Calculated properties

Q: What does RPBE give for Cu diffusion along the coincidence interface of Ru(0001) with Ta-terminated WC-type TaN(0001) (commensurate 16:13 interface supercell, rotated 13.9°, TaN strained 2.2%/2.2%) (remark: the same calculation in r2SCAN missed its lab check; an idealized interface; metastable, as the host can rebuild around the defect)?
A: The ΔE_seg (reference: most stable solute site in bulk Ru, negative = segregation favored) is -0.65 eV.